{"compound": "Pd₂Si", "space_group": "R3̄m", "method": "HSE", "remark": "doubtful: it includes the strain energy of another functional's geometry", "energy relative to the P-62m structure [meV/atom]": 113.0}
{"compound": "Pd₂Ge", "space_group": "I4/mmm", "method": "PET-OMat-S (machine-learned potential)", "energy relative to the P-62m structure [meV/atom]": 80.96}
{"compound": "Ti₂Si", "space_group": "P4/nmm", "method": "HSE", "remark": "doubtful: it includes the strain energy of another functional's geometry", "energy relative to the P-62m structure [meV/atom]": 86.11}
{"compound": "CaCuAl", "space_group": "I4/mmm", "method": "SCAN", "remark": "doubtful: it includes the strain energy of another functional's geometry", "energy relative to the P-62m structure [meV/atom]": -23.01}
{"compound": "TiNbGe", "space_group": "P4/nmm", "method": "HSEsol", "remark": "doubtful: it includes the strain energy of another functional's geometry", "energy relative to the P-62m structure [meV/atom]": 84.87}